[HSE] Ag2CuAlSe4 in I-4, neutral O interstitial, 32-atom cell: average DOS within approximately ±0.4 eV of the Fermi level = 0.529 states/eV per atom